Calculated properties

Formula; Functional; Remark; Decadic logarithm of the forward rate coefficient in s⁻¹ at 200 °C; Decadic logarithm of the forward rate coefficient in s⁻¹ at 300 °C; Decadic logarithm of the forward rate coefficient in s⁻¹ at 400 °C; Base-10 logarithm of the per-site reverse rate constant in s⁻¹ at 300 °C and unit coverages
CH2C(C)CH2* → CH2CC* + CH2* on Ru(10-11); harmonic transition-state theory on optB88-vdW//rev-vdW-DF2; the same calculation in rev-vdW-DF2 missed its lab check on barriers; 5.4; 6.8; 7.8; 5.7